Computed values

Compound	System	Method	Remark	Result
*MoO2I2 + *Al → *MoO2I + *AlI on Mo(110)	-	harmonic transition-state theory on RPBE//rev-vdW-DF2	-	log10 of the forward rate constant in s⁻¹ (200 °C, per site at unit coverages) 5.3; log10 of the forward rate constant in s⁻¹ (300 °C, per site at unit coverages) 6.6; log10 of the forward rate constant in s⁻¹ (400 °C, per site at unit coverages) 7.5
*CH2NC(CH3)NC + *O → *CHNC(CH3)NC + *OH on Ru(10-15)	-	harmonic transition-state theory on rev-vdW-DF2	this method missed its lab check on barriers	log10 of the forward rate constant in s⁻¹ (200 °C, per site at unit coverages) -3.7; log10 of the forward rate constant in s⁻¹ (300 °C, per site at unit coverages) -0.8; log10 of the forward rate constant in s⁻¹ (400 °C, per site at unit coverages) 1.3; log10 of the backward rate constant in s⁻¹ (300 °C, per site at unit coverages) 0.8
reaction AlH3(N(CH3)3)* → AlH3* + N(CH3)3* on Ir(111) precovered with 11.6 Al per nm²	1.03 nm² surface supercell	harmonic transition-state theory on r²SCAN+rVV10//rev-vdW-DF2	the same calculation in rev-vdW-DF2 missed its lab check on clean surfaces' barriers; the surface itself rearranges; an adsorbed state may be short-lived; the barrier may be too high, as the path starts above the reactants' lowest state; the saddle has no imaginary mode on a rigid slab; the search may have missed a lower arrangement of the layer; may be too fast, as any rise to the separated fragments isn't counted	log10 of the forward rate constant in s⁻¹ (200 °C) 9.6; log10 of the forward rate constant in s⁻¹ (300 °C) 10.1; log10 of the forward rate constant in s⁻¹ (400 °C) 10.5
the reaction BF2* → BF* + F* on Rh(211)	-	harmonic transition-state theory on optB88-vdW//rev-vdW-DF2	the same calculation in rev-vdW-DF2 missed its lab check on barriers	log10 of the forward rate constant in s⁻¹ (200 °C) 3.8; log10 of the forward rate constant in s⁻¹ (300 °C) 5.3; log10 of the forward rate constant in s⁻¹ (400 °C) 6.4; log10 of the backward rate constant in s⁻¹ (300 °C, per site at unit coverages) 5.4